triclinic Bi7As9O24 (P1), point defect Ge(As) / r2SCAN+rVV10, against HSE06's band edges / deepest defect energy level (above the VBM or below the CBM, whichever is closer) 1.64 eV / EC − ED 2.06 eV / energy of the defect's acceptor level (E_VBM = 0) 1.64 eV
Sr3Te2Br2 (R-3m), Rb on Sr's site / r2SCAN+rVV10, against HSE06's band edges / deepest defect energy level (above the VBM or below the CBM, whichever is closer) 0.48 eV / energy of the defect's acceptor level (E_VBM = 0) 0.48 eV / classical barrier for nonradiative carrier capture 1.24 eV / acceptor-related emission peak energy 1.84 eV
rhombohedral YTlTeSe (R-3m), point defect H(i) / a hydrogen-like model (on r2SCAN+rVV10's band mass) (remark: a hydrogen-like estimate) / deepest defect energy level (above the VBM or below the CBM, whichever is closer) 0.01 eV / energy of the defect's acceptor level (E_VBM = 0) 0.01 eV
orthorhombic AlBeHgCuTe4 (P222_1), point defect H(i) / r2SCAN+rVV10, against HSE06's band edges / deepest defect energy level (above the VBM or below the CBM, whichever is closer) 0.38 eV / EC − ED 1.38 eV / energy of the defect's acceptor level (E_VBM = 0) 0.38 eV / E_f(H_i⁺, EF = E_VBM) 1.35 eV
cubic Cd3HgSe4 (P-43m), point defect As(Se) / r2SCAN+rVV10, against HSE06's band edges / deepest defect energy level (above the VBM or below the CBM, whichever is closer) 0.47 eV / dopant acceptor ionization energy EA − EV 0.47 eV
monoclinic ZnMg2Te3 (Cc), point defect H(i) / r2SCAN+rVV10, against HSE06's band edges / deepest defect energy level (above the VBM or below the CBM, whichever is closer) 1.20 eV / EC − ED 1.73 eV / energy of the defect's acceptor level (E_VBM = 0) 1.20 eV / E_f(H_i⁺, EF = E_VBM) 0.80 eV
K2S3O6 (Pnma), P on S's site / r2SCAN, against HSE06's band edges / deepest defect energy level (above the VBM or below the CBM, whichever is closer) 1.98 eV / energy of the defect's acceptor level (E_VBM = 0) 1.98 eV / classical barrier for nonradiative carrier capture 0.61 eV / acceptor-related emission peak energy 1.78 eV